We ran r2SCAN+rVV10 on a Ta atom (in Cl3Ta; bonded to 3 Cl, and to 4 Mo of the surface) of reacted TaCl5 (split into Cl3Ta (on Mo) and 2 × Cl (on Mo)) on bare Mo(110) (coverage 0.89 per nm²) (remark: other products may be lower) and found that its shortest bond length Ta-Cl is 2.32 Å, its longest bond length Ta-Cl is 2.47 Å, its shortest bond length Ta-Mo (to the surface) is 2.68 Å, its longest bond length Ta-Mo (to the surface) is 3.04 Å and its height above the adsorbate-free surface's top heavy atom is 2.2 Å. We ran rev-vdW-DF2//r2SCAN+rVV10 on tricarbonyl(1,3-cyclohexadiene)ruthenium adsorbed on a full inhibitor layer of (dimethylamino)trimethylsilane (bound by SiMe3(NMe2) + H* → SiC3H9* + C2H7N; 2.8 per nm²) on a-SiO₂ with an OH site density of 4.1 sites/nm² (simulation cell cross-section 1.45 nm²) (remark: not checked against measurements; one patch of a glass that a learned potential made; the slab has a lower form) and found that its molecular adsorption energy (negative if bound) is -0.44 eV. We ran r2SCAN+rVV10 on polar orthorhombic (Pca21) Hf0.5Zr0.5O2 with Sr on 3.12% of the cation sites and compensating vacancies on 1.56% of the O sites ((001) film at -2% biaxial strain, one quasi-random Zr16Hf15SrO63 cell, single domain, axis 1 the long one and 3 along the polarization as counted from fluorite) (remark: not checked against measurements) and found that its elastic constant C11 is 437 GPa, its elastic constant C22 is 378 GPa, its elastic constant C33 is 400 GPa, its elastic constant C23 is 140 GPa, its elastic constant C13 is 139 GPa and its elastic constant C12 is 191 GPa. When the reaction SiIN(C(CH3)(NCH(CH3)2))(CH(CH3)2)* → SiN(C(CH3)(NCH(CH3)2))(CH(CH3)2)* + I* on Si-terminated CoSi2(111) is calculated with optB88-vdW//rev-vdW-DF2 (remark: not checked against measurements), the reaction energy (each species adsorbed separately) is -0.39 eV. When the reaction AlH(N(CH3)2)* → Al(N(CH3)2)* + H* on Al-terminated θ-CuAl2(001) is calculated with rev-vdW-DF2 (remark: this method missed its lab check), the activation barrier from the adsorbed reactant is 0.83 eV. We ran r2SCAN on (101̄0) cleavage through a layer of interstitial Li in AlN (P6₃mc) (wurtzite phase, Li areal density 1.62 nm⁻², i.e. 1 per 4 in-plane primitive cells, no net charge, cleavage between atomic layers separated by 1.79 Å, mixed Al/N termination on each side) (remark: not checked against measurements) and found that its change in the rigid work of separation per Li atom (from the pure crystal's) is -4.02 eV, its peak traction (in rigid separation) is 38.7 GPa and its relative change in the peak traction (from the pure crystal's) is -13.2 %. When the splitting of an adsorbed H₂ molecule into 2 H adatoms on F-precovered Ir(111), F coverage 7.8 nm⁻² (cell cross-section 1.03 nm^2) is calculated with rev-vdW-DF2 (remark: this method missed its lab check on clean surfaces' barriers; it binds differently on the clean surface; the clean surface's value is doubtful), the energy of the transition state less that on the clean surface, both relative to the gas is -0.67 eV. We ran HSE06 on V_O in a-Ga-Zn-O (Ga:Zn = 5:1) (O coordination 2 Ga + 1 Zn, mean of 7 sites) (remark: a learned potential made the glass; probably too shallow; leaves out levels buried in the valence band) and found that its filled Kohn-Sham defect level relative to the conduction band minimum (charge 0) is -2.54 eV.